First-principles data

r²SCAN gives Na₂Zn intermetallic (I4/mcm) (remark: doubtful: it relaxed to a cell whose proportions differ from the given one's by over 8%) a mean atomic volume of 26.1 A^3/atom.